{"formula": "TiSi3C4", "sg": "Cm", "xc": "PET-OMat-S+D3(BJ) (machine-learned potential)", "remark": "without LO-TO splitting", "highest optical phonon frequency at Γ [cm^-1]": 817}
{"formula": "RhAg2F8", "sg": "C2/m", "xc": "PBEsol", "remark": "without LO-TO splitting", "highest optical phonon frequency at Γ [cm^-1]": 608}
{"formula": "β-cobalt(II) pyroarsenate", "xc": "PET-OMat-S (machine-learned potential)", "remark": "without LO-TO splitting", "highest optical phonon frequency at Γ [cm^-1]": 934}
{"formula": "ordered GaP0.2As0.6Sb0.2", "sg": "No. 8", "xc": "PET-OMAD-S+D3(BJ) (machine-learned potential)", "remark": "without LO-TO splitting", "highest optical phonon frequency at Γ [cm^-1]": 355}
{"formula": "TiAg2", "sg": "P6/mmm", "xc": "PET-OMAD-S (machine-learned potential)", "remark": "without LO-TO splitting", "highest optical phonon frequency at Γ [cm^-1]": 199}
{"formula": "ZrGa2Al", "sg": "I-4m2", "xc": "PBEsol", "remark": "without LO-TO splitting", "highest optical phonon frequency at Γ [cm^-1]": 277}
{"formula": "Fe4Co3", "sg": "No. 166", "xc": "PBEsol", "remark": "without LO-TO splitting", "highest optical phonon frequency at Γ [cm^-1]": 279}
{"formula": "Mg6InGa5", "sg": "No. 12", "xc": "PBEsol", "remark": "without LO-TO splitting", "highest optical phonon frequency at Γ [cm^-1]": 257}